Within r²SCAN-D4//ωB97X-D3(BJ), the gas-phase dissociation RuCpEt(CO) → RuEt(CO) + Cp (remark: not checked against measurements) is found to have a ΔE_diss(0 K) of 3.98 eV.
Within PBE0-D3(BJ)//ωB97X-D3(BJ), the reaction AsH2(SiH3)(g) → AsH(SiH3)(g) + H(g) (remark: not checked against measurements) is found to have a ΔE_diss(0 K) of 3.01 eV.
Within CCSD(T)//ωB97X-D3(BJ), the reaction RhOBr(g) → RhO(g) + Br(g) (remark: not checked against measurements; some of this molecule's thresholds have a large triples correction) is found to have a ΔE_diss(0 K) of 2.82 eV.
Within r²SCAN-D4//ωB97X-D3(BJ), the gas-phase dissociation IrCp(CO)(N2) → IrCp(CO) + N2 (remark: not checked against measurements; a ground state's spin is unsure) is found to have a ΔE_diss(0 K) of 1.52 eV.
Within PBE0-D3(BJ)//ωB97X-D3(BJ), the gas-phase dissociation SnCl4(NCMe) → SnCl3(NCMe) + Cl (NCMe: acetonitrile) (remark: not checked against measurements) is found to have a ΔE_diss(0 K) of 3.37 eV.
the gas-phase dissociation SiH3(StBu) → SiH3 + StBu was studied in r²SCAN-D4//ωB97X-D3(BJ) (remark: not checked against measurements), where its ΔE_diss(0 K) equals 3.42 eV.
the gas-phase dissociation SnCl(NMe2)2 → SnCl(NMe2) + NMe2 was studied in ωB97M-V//ωB97X-D3(BJ) (remark: not checked against measurements), where its ΔE_diss(0 K) equals 0.64 eV.
the gas-phase dissociation ZnMe(SiCl3) → Zn(SiCl3) + CH3 was studied in PBE0-D3(BJ)//ωB97X-D3(BJ) (remark: not checked against measurements), where its ΔE_diss(0 K) equals 2.91 eV.
the reaction TiOBr2(g) → TiOBr(g) + Br(g) was studied in B2GP-PLYP-D3(BJ)//ωB97X-D3(BJ) (remark: not checked against measurements), where its ΔE_diss(0 K) equals 4.08 eV.
Within PBE0-D3(BJ)//ωB97X-D3(BJ), the reaction IrO2H2(g) → Ir(O)H2(g) + O(g) (remark: not checked against measurements) is found to have a ΔE_diss(0 K) of 4.74 eV.
the gas-phase dissociation TaCl5(SMe2) → TaCl5 + Me2S was studied in r²SCAN-D4//ωB97X-D3(BJ) (remark: not checked against measurements), where its ΔE_diss(0 K) equals 0.91 eV.
Within CCSD(T)//ωB97X-D3(BJ), the gas-phase dissociation GeMeF → GeMe + F (remark: not checked against measurements) is found to have a ΔE_diss(0 K) of 5.46 eV.
Within CCSD(T)//ωB97X-D3(BJ), the gas-phase dissociation SiHFClBr → SiFClBr + H (remark: not checked against measurements) is found to have a ΔE_diss(0 K) of 3.99 eV.
the reaction InH2(OH2)(g) → InH(OH2)(g) + H(g) was studied in ωB97M-V//ωB97X-D3(BJ) (remark: not checked against measurements), where its ΔE_diss(0 K) equals 1.54 eV.
the gas-phase dissociation 4-MeOC6H4NH2 → C6H6N (SMILES Nc1cc[c]cc1) + OCH3 (parent molecule: 4-methoxyaniline) was studied in PBE0-D3(BJ)//ωB97X-D3(BJ) (remark: not checked against measurements), where its ΔE_diss(0 K) equals 4.15 eV.
Within ωB97M-V//ωB97X-D3(BJ), the reaction OsI2(g) → OsI(g) + I(g) (remark: not checked against measurements; includes a large, rough spin-orbit shift) is found to have a ΔE_diss(0 K) of 2.90 eV.